clean (110) surface of molybdenum, Ti atom (bonded to 4 O, and to 2 Mo of the surface) of intact adsorbed Ti(OMe)4, areal coverage of 0.89 per square nanometer / r2SCAN ΔSCF on r2SCAN+rVV10 geometries (remark: not checked against measurements; less sure for a transition metal in a compound) / core-level Ti 2p3/2 binding-energy shift (relative to Ti bonded to 4 O in gaseous Ti(OMe)4, after adding the adsorbate-free surface's work function) -3.44 eV / initial-state part of the Ti 2p3/2 shift (relative to Ti bonded to 4 O in gaseous Ti(OMe)4, after adding the adsorbate-free surface's work function) 0.26 eV / final-state (screening) part of the Ti 2p3/2 shift (relative to Ti bonded to 4 O in gaseous Ti(OMe)4, after adding the adsorbate-free surface's work function) -3.70 eV
hydroxylated anatase TiO2(001) at a terminal OH coverage of 4.7 nm⁻², surface Ti atom (bonded to 6 O; 1.4 Å below the adsorbate-free surface's top heavy atom) beside intact adsorbed HfCl4, areal coverage of 0.78 per square nanometer / HSE06 ΔSCF on r2SCAN+rVV10 geometries (remark: its lab check passed, but had no case like this; the real surface's full reconstruction is left out; less sure for a transition metal in a compound) / Ti 2p3/2 core-level shift with respect to the substrate line -0.50 eV